| formula | symmetry | case | theory | lowest optical phonon frequency at Γ (imaginary shown as negative) [1/cm] |
|---|---|---|---|---|
| ScAlO3 | I4/mcm | - | MACE-MPA-0+D3(BJ) (machine-learned potential) | -294.9 |
| tetragonal In4P2AsSb | P-4m2, no. 115 | - | MACE-MPA-0 (machine-learned potential) | 46.23 |
| tetragonal TaNiIn2 | I4/mmm, no. 139 | - | SevenNet-l3i5 (machine-learned potential) | -78.68 |
| C15 ScAl2 | Fd-3m | +4.5% biaxial strain in the (001) plane, other dimensions held | PET-OMat-S (machine-learned potential) | 136.5 |